PBEsol predicts that TiNbFe2 [#225] has a shear modulus of 72 GPa and a Young's modulus of 194 GPa.

r2SCAN predicts that Ni3B2 [#127] has a shear modulus of 96.5 GPa and a Young's modulus of 260 GPa.